Calculated properties

LAK on r2SCAN geometries predicts that an O atom (bonded to 1 In and 2 Ga at 1.81 to 2.07 Å) in amorphous In-Ga-Zn-O (In:Ga:Zn = 1:4:1) (defect-free, quenched sample 5) (remark: such values missed their lab check; a learned potential made the glass) has a ¹⁷O NMR quadrupolar coupling parameter C_Q of 4.46 MHz.
DD-PBE0 on HSE06 geometries predicts that the hydrogen–yttrium complex (H_i–Y_Hf) in o-hafnium oxide in Pca2_1, orthorhombic (charge +1, spin 1/2, about C1 symmetry, nucleus: Hf with 7 O at 2.09 to 2.25 Å, 2.1 Å from the atom with the most spin) (remark: the electron may be partly the host's own; the isotropic part lacks core polarization) has an isotropic hyperfine coupling constant of ¹⁷⁷Hf of -17.6 MHz and a ¹⁷⁷Hf dipolar HFC A_dip (A∥ = A_iso + 2A_dip) of -0.59 MHz.